Calculated properties

Formula & Space group & System & Functional & Remark & Result \\
\hline
Ca$_{3}$Ir$_{2}$Au & P4/mmm, No. 123 & - & MACE-MPA-0 (machine-learned potential) & - & lowest optical-branch frequency at the BZ center (negative for an imaginary mode) 50.74 cm⁻¹ \\
Nb$_{2}$Cr & I4/mcm, No. 140 & - & HSE06 & - & lowest optical-branch frequency at the BZ center (negative for an imaginary mode) -153.3 cm⁻¹ \\
KCuCl$_{2}$ & I$\bar{4}$2d, No. 122 & - & mBJ & - & m$_{h}$* (harmonic average over directions) 3.545 m0 \\
AgNCO & Cmcm & +2% biaxial strain in the (100) plane, other dimensions held & r²SCAN+D3(BJ) & without LO-TO splitting & top zone-centre optical mode 2174 cm⁻¹ \\
MnFe$_{2}$ZnN & P4/mmm, No. 123 & (110) biaxial strain, ε = +2% & r²SCAN & - & average volume per atom 11.7 Å³/atom \\
Al2GaSbAs2 & P1 & - & HSE06 & - & average volume per atom 24.9 Å³/atom \\
AgSnGaF$_{6}$ & P312, No. 149 & (11$\bar{2}$0) biaxial strain, ε = -1% & r²SCAN & - & lattice parameter a 5.682 Å; unit-cell edge length c 4.787 Å; calculated density 5.017 g cm⁻³; average nearest-neighbor distance 2.005 Å; minimum distance from Ga to its nearest neighbors 1.886 Å; largest Ga–ligand distance in the first coordination shell 1.926 Å \\
Gd$_{3}$GaO & P$\bar{4}$m2, No. 115 & - & SevenNet-l3i5 (machine-learned potential) & - & Θ$_{D}$ (elastic) 245.2 K \\
InAl$_{3}$N$_{2}$As$_{2}$ & P3m1, No. 156 & - & PBEsol & - & VRH shear modulus G 36.77 GPa; VRH-averaged elastic modulus E 97.95 GPa; elastic stiffness coefficient c$_{11}$ 143.1 GPa; elastic stiffness coefficient c$_{12}$ 69.84 GPa; elastic stiffness coefficient c$_{13}$ 67.85 GPa; elastic stiffness coefficient c$_{33}$ 181.9 GPa \\
Zr$_{3}$Pd$_{4}$As$_{4}$ & I$\bar{4}$2m, No. 121 & - & PET-OMAD-S (machine-learned potential) & - & lowest optical-branch frequency at the BZ center (negative for an imaginary mode) 66.26 cm⁻¹ \\
Ta2Pt & I4/mcm & - & PET-OMat-S (machine-learned potential) & - & B$_{0}$ 229 GPa \\
Ni$_{2}$VPO$_{7}$ & Cm, No. 8 & - & PBEsol+U & - & highest spin magnetic moment among all atomic sites 1.787 Bohr magnetons \\
SrAlN & P4/nmm, No. 129 & - & HSE06 & - & formation energy -0.64 eV/atom \\
GeGa$_{2}$O$_{4}$ & Ama2, No. 40 & - & AM05 & doubtful: it includes the strain energy of another functional's geometry & formation energy -1.61 eV/atom \\
RhPS & P213 & - & r²SCAN & - & computed bandgap 1.68 eV \\
CaLaYAg & P4mm & - & optPBE-vdW & - & formation energy -0.15 eV/atom \\